Relaxed structures from a DFT study of interstitial Zn at the Ga core of the Lomer edge dislocation in GaAs (F-43m)

They can include metastable forms and reference structures, such as a clean host or a free molecule. Learned potentials proposed many of the starting structures, and made any amorphous part.

The defect in the dipole's cell (As280Ga280Zn, charge +1, net moment 1 μB), relaxed in r2SCAN:
561
Lattice="19.9079 -20.1493 -2.0116 19.9108 20.1493 1.9971 0 0 16.0337" pbc="T T T"
Ga 19.89 -18.009 -0.007
As 18.044 -16.494 -0.006
As 21.962 -16.546 -0.008
Ga 24.433 -12.28 -0.011
Ga 20.44 -12.237 -0.007
Ga 16.544 -12.136 -0.005
Ga 12.632 -11.975 -0.002
As 26.52 -10.904 -0.016
As 22.456 -10.809 -0.009
As 10.618 -10.666 0
As 14.637 -10.67 -0.003
As 18.528 -10.744 -0.006
Ga 8.627 -6.682 0.001
Ga 12.606 -6.675 0
Ga 16.506 -6.551 -0.004
Ga 20.386 -6.477 -0.008
Ga 24.398 -6.474 -0.012
Ga 28.482 -6.394 -0.015
Ga 32.567 -6.395 -0.016
As 10.613 -5.367 0.001
As 6.723 -5.226 0
As 14.501 -5.209 0
As 18.371 -5.037 -0.007
As 22.337 -5.032 -0.01
As 26.373 -4.984 -0.011
As 34.676 -4.986 -0.016
As 30.525 -4.874 -0.014
Ga 9.227 -1.31 0.04
Ga 5.365 -0.918 -0.011
Ga 1.47 -0.761 -0.002
Ga 15.786 -0.844 -0.014
Ga 19.744 -0.749 -0.01
Ga 23.76 -0.702 -0.009
Ga 37.284 -0.707 -0.016
Ga 27.823 -0.627 -0.012
Ga 33.228 -0.627 -0.013
Ga 11.958 -1.196 0.061
Zn 10.375 0.862 0.82
As 10.934 3.047 1.891
As 19.515 -19.406 2
Ga 18.285 -15.085 2
Ga 22.236 -15.134 2.003
As 20.319 -13.656 2
As 24.328 -13.729 1.997
As 16.469 -13.51 2.001
Ga 18.532 -9.35 1.998
Ga 22.464 -9.363 1.995
Ga 26.51 -9.408 1.988
Ga 10.618 -9.328 2.004
Ga 14.631 -9.327 2.002
As 8.607 -8.012 2.008
As 12.626 -8.009 2.005
As 16.577 -7.92 2
As 20.478 -7.898 1.996
As 24.477 -7.937 1.992
As 28.514 -7.894 1.988
Ga 10.617 -4.054 2.007
Ga 6.804 -3.883 2.006
Ga 14.406 -3.846 1.996
Ga 18.192 -3.632 2
Ga 22.157 -3.601 1.995
Ga 26.242 -3.525 1.994
Ga 34.803 -3.529 1.989
Ga 30.524 -3.374 1.99
As 12.42 -2.511 2.041
As 5.064 -2.253 2.025
As 16.143 -2.216 2.004
As 20.075 -2.151 1.997
As 24.081 -2.122 1.996
As 36.963 -2.125 1.989
As 28.233 -2.022 1.993
As 32.816 -2.023 1.991
Ga 7.537 1.683 2.036
Ga 13.284 1.97 2
Ga 3.913 2.083 2.012
Ga 17.281 2.099 1.998
Ga 21.241 2.145 1.997
Ga 25.143 2.21 1.996
Ga 35.908 2.209 1.991
Ga 28.794 2.682 1.996
Ga 32.252 2.676 1.992
As 6.053 3.542 2.001
As 15.155 3.513 1.994
As 19.167 3.597 1.997
As 23.095 3.653 1.996
As 26.778 3.941 1.996
As 34.27 3.937 1.993
As 30.526 4.28 1.995
Ga 8.611 7.701 1.987
Ga 12.64 7.712 1.987
Ga 16.721 7.865 1.996
Ga 20.707 7.908 1.996
Ga 24.601 8.013 1.997
Ga 28.515 8.174 1.997
As 10.621 9.224 1.992
As 14.636 9.25 1.995
As 18.692 9.34 1.996
As 22.616 9.404 1.997
As 26.508 9.477 1.998
Ga 24.629 13.584 1.996
Ga 16.742 13.671 1.996
Ga 20.747 13.661 1.996
As 18.802 15.113 1.996
As 22.762 15.097 1.995
As 8.78 -2.544 2.056
Ga 19.924 -18.004 4.002
As 22.019 -16.56 4.002
As 18.064 -16.497 4.004
Ga 24.426 -12.278 4.001
Ga 20.437 -12.235 4.004
Ga 16.542 -12.134 4.005
Ga 12.631 -11.974 4.007
As 26.518 -10.906 3.987
As 22.453 -10.805 4.001
As 10.617 -10.664 4.01
As 14.636 -10.668 4.007
As 18.526 -10.742 4.004
Ga 8.63 -6.674 4.012
Ga 12.606 -6.668 4.008
Ga 16.502 -6.549 4.002
Ga 20.386 -6.477 4.001
Ga 24.398 -6.475 3.997
Ga 28.481 -6.395 3.994
Ga 32.566 -6.396 3.992
As 10.615 -5.361 4.019
As 6.722 -5.223 4.018
As 14.501 -5.203 4.004
As 18.371 -5.038 4.004
As 22.337 -5.032 3.999
As 26.373 -4.984 3.997
As 34.675 -4.986 3.993
As 30.524 -4.874 3.994
Ga 9.4 -1.211 4.018
Ga 11.849 -1.18 4.018
Ga 5.44 -0.88 4.046
Ga 1.482 -0.758 4.014
Ga 15.73 -0.822 4.009
Ga 19.732 -0.747 4.002
Ga 23.756 -0.702 4.001
Ga 37.287 -0.706 3.995
Ga 27.822 -0.627 3.998
Ga 33.228 -0.627 3.996
As 13.547 0.537 3.991
As 3.616 0.685 4.021
As 17.6 0.694 4.003
As 21.617 0.745 4.002
As 25.635 0.828 4.001
As 35.415 0.828 3.997
As 29.279 1.346 4
As 31.763 1.339 3.997
Ga 10.64 4.585 4.04
Ga 6.38 4.928 4.042
Ga 14.875 4.917 4.009
Ga 18.911 5.012 4.004
Ga 22.861 5.063 4.001
Ga 26.686 5.31 4.001
Ga 34.368 5.307 3.998
Ga 30.528 5.577 4
As 8.591 6.168 3.979
As 12.666 6.179 3.979
As 16.823 6.421 4.006
As 20.827 6.491 4.002
As 24.674 6.641 4.003
As 28.521 6.844 4.002
As 32.534 6.843 4
Ga 10.618 10.735 3.997
Ga 14.636 10.742 3.999
Ga 18.678 10.781 4.001
Ga 22.608 10.793 4.002
Ga 26.514 10.818 4.003
As 16.667 12.211 4
As 20.661 12.245 4.002
As 24.564 12.222 4.003
As 12.63 12.255 3.999
Ga 18.973 16.54 4.003
Ga 22.922 16.49 4.007
As 21.055 17.989 4.004
As 7.64 0.454 4.09
As 19.534 -19.403 6.006
Ga 18.288 -15.084 6.008
Ga 22.244 -15.133 6.006
As 20.322 -13.657 6.007
As 24.336 -13.736 6.001
As 16.47 -13.51 6.009
Ga 22.463 -9.361 6.005
Ga 26.511 -9.41 5.995
Ga 10.619 -9.323 6.013
Ga 14.629 -9.323 6.011
Ga 18.53 -9.348 6.007
As 8.608 -8.007 6.018
As 12.626 -8.003 6.015
As 16.575 -7.917 6.008
As 20.477 -7.897 6.006
As 24.477 -7.938 6
As 28.513 -7.895 5.996
Ga 10.619 -4.012 6.012
Ga 6.84 -3.852 6.015
Ga 14.393 -3.839 6.007
Ga 18.187 -3.626 6.007
Ga 22.156 -3.601 6.004
Ga 26.242 -3.525 6.002
Ga 34.805 -3.528 5.998
Ga 30.524 -3.375 5.999
As 8.791 -2.496 6.016
As 12.438 -2.486 6.009
As 5.079 -2.244 6.047
As 16.135 -2.213 6.008
As 20.073 -2.151 6.006
As 24.079 -2.122 6.005
As 36.967 -2.124 5.999
As 28.232 -2.022 6.002
As 32.818 -2.023 6
Ga 8.149 1.935 6.037
Ga 13.102 1.899 6.004
Ga 4.015 2.096 6.02
Ga 17.214 2.099 6.005
Ga 21.215 2.146 6.005
Ga 25.132 2.211 6.004
Ga 35.92 2.21 6
Ga 28.792 2.683 6.005
Ga 32.256 2.676 6.001
As 10.618 3.055 6.011
As 6.207 3.468 6.019
As 15.022 3.468 6.005
As 19.122 3.589 6.007
As 23.077 3.651 6.005
As 26.773 3.94 6.006
As 34.276 3.936 6.002
As 30.526 4.279 6.004
Ga 8.609 7.696 5.997
Ga 12.633 7.699 5.995
Ga 16.72 7.868 6.008
Ga 20.707 7.91 6.007
Ga 24.601 8.014 6.007
Ga 28.515 8.175 6.006
As 10.619 9.22 5.996
As 14.63 9.245 5.998
As 18.691 9.342 6.007
As 22.615 9.405 6.008
As 26.508 9.479 6.009
Ga 24.632 13.585 6.009
Ga 16.741 13.671 6.006
Ga 20.747 13.661 6.009
As 18.801 15.112 6.008
As 22.762 15.095 6.015
Ga 19.933 -18.001 8.008
As 22.028 -16.56 8.007
As 18.069 -16.497 8.011
Ga 24.428 -12.282 8.005
Ga 20.436 -12.234 8.011
Ga 16.542 -12.133 8.013
Ga 12.631 -11.971 8.016
As 26.512 -10.899 8.002
As 22.454 -10.807 8.008
As 10.618 -10.661 8.019
As 14.636 -10.666 8.016
As 18.525 -10.739 8.014
Ga 8.636 -6.662 8.019
Ga 12.602 -6.658 8.016
Ga 16.5 -6.548 8.013
Ga 20.384 -6.474 8.009
Ga 24.399 -6.476 8.005
Ga 28.482 -6.396 8.001
Ga 32.567 -6.396 8
As 10.617 -5.342 8.018
As 6.73 -5.211 8.021
As 14.503 -5.202 8.013
As 18.368 -5.036 8.01
As 22.337 -5.033 8.007
As 26.373 -4.984 8.006
As 34.677 -4.986 8.001
As 30.525 -4.874 8.002
Ga 9.403 -1.215 8.02
Ga 11.84 -1.216 8.022
Ga 5.526 -0.817 8.025
Ga 15.709 -0.82 8.01
Ga 1.511 -0.746 8.018
Ga 19.72 -0.744 8.009
Ga 23.751 -0.701 8.009
Ga 37.3 -0.702 8.002
Ga 27.819 -0.626 8.006
Ga 33.233 -0.626 8.004
As 7.733 0.529 8.021
As 13.507 0.528 8.011
As 3.653 0.695 8.021
As 17.579 0.697 8.008
As 21.607 0.746 8.009
As 25.63 0.828 8.008
As 35.424 0.829 8.004
As 29.279 1.345 8.008
As 31.765 1.338 8.005
Ga 10.616 4.63 7.999
Ga 6.392 4.921 8.019
Ga 14.845 4.913 8.006
Ga 18.899 5.012 8.01
Ga 22.855 5.063 8.01
Ga 26.684 5.311 8.01
Ga 34.369 5.308 8.006
Ga 30.528 5.578 8.008
As 8.581 6.199 8.006
As 12.654 6.196 7.999
As 16.806 6.41 8.008
As 20.82 6.489 8.01
As 24.671 6.64 8.011
As 28.521 6.844 8.011
As 32.535 6.844 8.009
Ga 10.617 10.732 8.004
Ga 14.632 10.738 8.005
Ga 18.678 10.782 8.012
Ga 22.61 10.795 8.013
Ga 26.517 10.822 8.013
As 16.665 12.21 8.008
As 20.662 12.246 8.014
As 24.565 12.223 8.015
As 12.629 12.253 8.006
Ga 18.98 16.544 8.012
Ga 22.938 16.503 8.022
As 21.063 17.992 8.016
As 19.533 -19.403 10.012
Ga 18.289 -15.084 10.014
Ga 22.246 -15.134 10.009
As 20.324 -13.658 10.014
As 24.337 -13.735 10.009
As 16.471 -13.511 10.016
Ga 22.463 -9.362 10.011
Ga 26.51 -9.409 10.008
Ga 10.62 -9.318 10.023
Ga 14.627 -9.319 10.02
Ga 18.525 -9.342 10.018
As 8.612 -7.999 10.025
As 12.625 -7.996 10.022
As 16.57 -7.908 10.024
As 20.477 -7.898 10.012
As 24.477 -7.937 10.011
As 28.513 -7.893 10.006
Ga 10.618 -4.01 10.022
Ga 6.841 -3.849 10.026
Ga 14.396 -3.847 10.022
Ga 18.185 -3.625 10.012
Ga 22.154 -3.601 10.011
Ga 26.241 -3.525 10.01
Ga 34.809 -3.527 10.005
Ga 30.525 -3.374 10.007
As 8.79 -2.495 10.023
As 12.444 -2.498 10.027
As 5.105 -2.215 10.022
As 16.132 -2.213 10.011
As 20.071 -2.149 10.012
As 24.077 -2.121 10.012
As 36.974 -2.123 10.005
As 28.231 -2.022 10.009
As 32.821 -2.022 10.008
Ga 8.177 1.93 10.009
Ga 13.074 1.923 10.002
Ga 4.035 2.107 10.018
Ga 17.203 2.102 10.009
Ga 21.21 2.147 10.013
Ga 25.13 2.211 10.012
Ga 35.925 2.211 10.008
Ga 28.792 2.682 10.013
Ga 32.257 2.676 10.009
As 10.621 3.092 9.996
As 6.228 3.471 10.015
As 15.012 3.471 10.009
As 19.116 3.588 10.013
As 23.074 3.65 10.013
As 26.772 3.939 10.013
As 34.278 3.934 10.009
As 30.527 4.278 10.012
Ga 8.603 7.713 10.01
Ga 12.633 7.708 10.004
Ga 16.714 7.862 10.011
Ga 20.706 7.91 10.014
Ga 24.602 8.015 10.016
Ga 28.516 8.177 10.015
As 10.618 9.227 10.01
As 14.631 9.249 10.01
As 18.687 9.336 10.012
As 22.616 9.406 10.017
As 26.509 9.48 10.017
Ga 24.643 13.595 10.016
Ga 16.744 13.673 10.011
Ga 20.754 13.668 10.018
As 18.806 15.115 10.015
As 22.77 15.102 10.024
Ga 19.924 -18.004 12.016
As 22.02 -16.558 12.014
As 18.065 -16.496 12.018
Ga 24.43 -12.278 12.01
Ga 20.438 -12.235 12.016
Ga 16.543 -12.134 12.019
Ga 12.632 -11.974 12.022
As 26.52 -10.905 12.013
As 22.455 -10.806 12.015
As 10.619 -10.664 12.023
As 14.637 -10.668 12.021
As 18.527 -10.742 12.019
Ga 8.635 -6.663 12.032
Ga 12.604 -6.659 12.029
Ga 16.492 -6.538 12.033
Ga 20.384 -6.477 12.016
Ga 24.397 -6.474 12.014
Ga 28.482 -6.394 12.011
Ga 32.568 -6.395 12.008
As 10.618 -5.343 12.028
As 6.737 -5.2 12.038
As 14.491 -5.185 12.044
As 18.369 -5.038 12.015
As 22.335 -5.033 12.015
As 26.372 -4.984 12.014
As 34.678 -4.986 12.008
As 30.525 -4.874 12.011
Ga 9.411 -1.178 11.993
Ga 11.841 -1.188 12.007
Ga 5.519 -0.814 12.015
Ga 15.718 -0.819 12.008
Ga 1.508 -0.748 12.023
Ga 19.723 -0.745 12.015
Ga 23.752 -0.701 12.016
Ga 37.299 -0.703 12.009
Ga 27.82 -0.627 12.014
Ga 33.234 -0.626 12.012
As 7.726 0.542 12.014
As 13.52 0.537 12.003
As 3.65 0.698 12.02
As 17.585 0.699 12.012
As 21.609 0.746 12.016
As 25.631 0.828 12.016
As 35.424 0.829 12.012
As 29.279 1.345 12.016
As 31.765 1.338 12.013
Ga 10.62 4.628 11.985
Ga 6.395 4.925 12.008
Ga 14.847 4.916 12.008
Ga 18.9 5.012 12.015
Ga 22.856 5.063 12.017
Ga 26.684 5.31 12.017
Ga 34.369 5.307 12.013
Ga 30.528 5.577 12.016
As 8.585 6.2 12.015
As 12.658 6.2 12.011
As 16.809 6.411 12.015
As 20.821 6.488 12.016
As 24.671 6.639 12.018
As 28.521 6.843 12.017
As 32.535 6.843 12.015
Ga 10.617 10.737 12.014
Ga 14.639 10.747 12.01
Ga 18.68 10.781 12.014
Ga 22.617 10.8 12.02
Ga 26.521 10.827 12.02
As 16.67 12.214 12.014
As 20.664 12.244 12.016
As 24.573 12.232 12.024
As 12.63 12.256 12.016
Ga 18.987 16.546 12.018
Ga 22.958 16.523 12.019
As 21.072 17.998 12.018
As 19.509 -19.404 14.019
Ga 18.287 -15.085 14.022
Ga 22.242 -15.134 14.015
As 20.322 -13.657 14.021
As 24.338 -13.731 14.015
As 16.471 -13.51 14.024
Ga 18.532 -9.35 14.024
Ga 22.465 -9.363 14.02
Ga 26.511 -9.408 14.014
Ga 10.619 -9.328 14.029
Ga 14.63 -9.327 14.027
As 8.608 -8.012 14.028
As 12.626 -8.007 14.027
As 16.576 -7.92 14.027
As 20.478 -7.899 14.021
As 24.477 -7.937 14.018
As 28.514 -7.894 14.014
Ga 10.624 -4.033 14.043
Ga 18.191 -3.634 14.017
Ga 22.156 -3.602 14.018
Ga 26.242 -3.525 14.018
Ga 34.805 -3.528 14.013
Ga 30.525 -3.375 14.015
As 8.816 -2.489 14
As 12.398 -2.456 14.044
As 5.071 -2.243 13.995
As 16.143 -2.214 14.01
As 20.073 -2.151 14.019
As 24.08 -2.122 14.02
As 36.967 -2.125 14.012
As 28.233 -2.022 14.017
As 32.818 -2.023 14.015
Ga 13.119 1.91 14.002
Ga 8.154 1.961 13.981
Ga 4.014 2.097 14.02
Ga 17.222 2.098 14.015
Ga 21.219 2.145 14.021
Ga 25.134 2.21 14.02
Ga 35.921 2.21 14.016
Ga 28.793 2.682 14.021
Ga 32.257 2.676 14.017
As 10.637 3.076 14.005
As 6.205 3.477 14.016
As 15.035 3.476 14.016
As 19.127 3.59 14.02
As 23.08 3.651 14.021
As 26.774 3.94 14.021
As 34.277 3.935 14.017
As 30.527 4.278 14.02
Ga 8.614 7.7 14.025
Ga 12.65 7.726 14.002
Ga 16.724 7.87 14.013
Ga 20.709 7.91 14.018
Ga 24.603 8.014 14.021
Ga 28.516 8.175 14.021
As 10.623 9.227 14.019
As 14.643 9.26 14.013
As 18.695 9.342 14.017
As 22.618 9.404 14.02
As 26.51 9.479 14.021
Ga 24.647 13.599 14.03
Ga 16.744 13.672 14.02
Ga 20.752 13.663 14.018
As 18.806 15.113 14.02
As 22.768 15.099 14.013
Ga 6.835 -3.845 14.051
Ga 14.382 -3.817 14.056
As 7.574 0.502 15.96
As 13.625 0.559 16.026
As 3.597 0.698 16.027
As 17.622 0.703 16.022
As 21.625 0.746 16.025
As 25.638 0.828 16.024
As 35.414 0.828 16.019
As 29.279 1.345 16.025
As 31.763 1.339 16.021
Ga 10.714 4.634 15.967
Ga 6.399 4.933 15.995
Ga 14.884 4.925 16.011
Ga 18.916 5.012 16.024
Ga 22.863 5.062 16.025
Ga 26.687 5.31 16.025
Ga 34.369 5.307 16.021
Ga 30.529 5.577 16.024
As 8.616 6.172 16.03
As 12.7 6.224 16.004
As 16.832 6.424 16.018
As 20.831 6.491 16.023
As 24.676 6.64 16.025
As 28.523 6.843 16.025
As 32.536 6.843 16.023
Ga 10.62 10.736 16.022
Ga 14.637 10.743 16.023
Ga 18.679 10.781 16.024
Ga 22.609 10.793 16.025
Ga 26.515 10.818 16.027
As 16.668 12.212 16.025
As 20.663 12.245 16.024
As 24.565 12.221 16.025
As 12.631 12.256 16.025
Ga 18.978 16.541 16.025
Ga 22.93 16.494 16.017
As 21.062 17.991 16.021
